First-principles data

| crystal | system | theory | remark | ΔE_B(Si 2p) referenced to the average line position inside the silicon [eV] |
|---|---|---|---|---|
| SiO2 on (110) silicon (model 2) | Si atom (bonded to 1 O at 1.64 Å and 3 Si at 2.31 to 2.33 Å; 2.0 Å into the Si from the interface) in a stack | HSE06 ΔSCF | atoms' shifts narrowly missed their lab check; one small model of the interface; the frozen core made Si's shifts 12% too large in test molecules | 0.65 |